With r2SCAN+U, with HSE06's ε∞, we obtain for triclinic Bi<sub>2</sub>FeGaO<sub>6</sub> [P1] a highest vibration at Γ, with the longitudinal shift of 706 cm⁻¹.

Calculations on monoclinic As<sub>2</sub>Ba<sub>2</sub>CuO<sub>8</sub> [C2/m] with r2SCAN, with HSE06's ε∞ yield a highest vibration at Γ, with the longitudinal shift of 908 cm⁻¹ and a static birefringence of 0.275.

With r2SCAN+U, with HSE06's ε∞, we obtain for monoclinic CoO<sub>10</sub>P<sub>2</sub>V<sub>2</sub> [P2<sub>1</sub>/c] a highest vibration at Γ, with the longitudinal shift of 1210 cm⁻¹ and a static birefringence of 0.708.

Calculations on MnGa4O8 [C2/m] with r2SCAN, with HSE06's ε∞ yield a highest vibration at Γ, with the longitudinal shift of 810 cm⁻¹.

Calculations on orthorhombic Ca<sub>3</sub>FeGe<sub>2</sub>O<sub>8</sub> [Pmc2<sub>1</sub>] with r2SCAN+U, with HSE06's ε∞ yield a highest vibration at Γ, with the longitudinal shift of 818 cm⁻¹ and a polar coupling factor 1/ε∞ − 1/ε0 of 0.211.

With r2SCAN+U, with HSE06's ε∞, we obtain for In2VO5 [Pnma] a highest vibration at Γ, with the longitudinal shift of 840 cm⁻¹.